Calculated properties

Q: What does GGA-PBEsol give for RhV(001) surface (No. 10) (19.5 Å thick)?
A: The D(E) averaged from about 0.2 eV below to about 0.2 eV above E_F is 0.915 states/eV per atom.

Task: estimate the r²SCAN result for Ga4Mn2Sc (No. 139).
Answer: D(E) averaged from about 0.2 eV below to about 0.2 eV above E_F 0.557 states/eV per atom, near-E_F spin polarization -16.45 % and highest spin magnetic moment among all atomic sites 3.323 μ_B

Task: estimate the HSE12s result for BiIn5(10-10) surface (No. 155) (6.6 Å thick) (remark: doubtful: the cells may differ in a second way, such as a distortion that only some of them made, so their differences needn't come from the stated change).
Answer: D(E) averaged from about 0.2 eV below to about 0.2 eV above E_F 0.368 states/eV per atom

Q: What does MVS give for Nb2Ta8Zr(001) surface (No. 12) (7.1 Å thick)?
A: The D(E) averaged from about 0.2 eV below to about 0.2 eV above E_F is 1.011 states/eV per atom.

Q: What does r2SCAN+D3(BJ)+SOC give for YLaPS(11-20) surface (No. 160) (10.1 Å thick)?
A: The D(E) averaged from about 0.2 eV below to about 0.2 eV above E_F is 0.383 states/eV per atom.

Q: What does MS1 give for Pt2B(010) surface (No. 70) (8.6 Å thick) (remark: doubtful)?
A: The D(E) averaged from about 0.2 eV below to about 0.2 eV above E_F is 0.355 states/eV per atom.

Q: What does r²SCAN give for Mo3Nb2Ta(010) surface (No. 65) (9.2 Å thick)?
A: The D(E) averaged from about 0.2 eV below to about 0.2 eV above E_F is 0.723 states/eV per atom.

Task: estimate the HSE06 result for tetragonal FeSi2(001) surface (10.2 Å thick).
Answer: D(E) averaged from about 0.2 eV below to about 0.2 eV above E_F 0.384 states/eV per atom